DFT results

Q: What does PW91 give for L12 Mg3Sn?
A: The density of states within about 0.2 eV of the Fermi level is 0.408 states/eV per atom and the mean Fermi velocity is 9.547 10⁵ m/s.

Q: What does PBE+D3(BJ) give for hexagonal WVSe4 (#187) (uniaxial [1-100] strain of -2.25%, laterally clamped)?
A: The density of states within about 0.2 eV of the Fermi level is 0.276 states/eV per atom, the spin polarisation near the Fermi level is -21.49 %, the largest spin moment on one atom is 0.804 μB, the energy relative to the unstrained cell is 5.734 meV/atom and the uniaxial stress, positive in tension is -4.124 GPa.

Q: What does vdW-DF-C09 give for monoclinic Ag2In3 (#12) (under 0.5 GPa pressure)?
A: The density of states within about 0.2 eV of the Fermi level is 0.343 states/eV per atom.

Task: estimate the DFT-PBE result for orthorhombic Cu6ZnBi (#25).
Answer: density of states within about 0.2 eV of the Fermi level 0.297 states/eV per atom

Task: estimate the WC result for hcp Cu (#194) (+3% equibiaxial strain in (11-20), other strain components zero).
Answer: density of states within about 0.2 eV of the Fermi level 0.332 states/eV per atom and mean Fermi velocity 9.638 10⁵ m/s

Q: What does DFT (LDA) give for cubic In4Sb3N (#215)?
A: The density of states within about 0.2 eV of the Fermi level is 0.329 states/eV per atom.

Q: What does DFT-PBEsol give for trigonal ordered Si0.5Ge0.25Sn0.25 (#156) (+1.5% [0001] uniaxial strain)?
A: The density of states within about 0.2 eV of the Fermi level is 0.103 states/eV per atom.

Task: estimate the DFT-PBE result for AgAlTe2 (P4/mmm) (at 1 GPa).
Answer: density of states within about 0.2 eV of the Fermi level 0.420 states/eV per atom and mean Fermi velocity 8.237 10⁵ m/s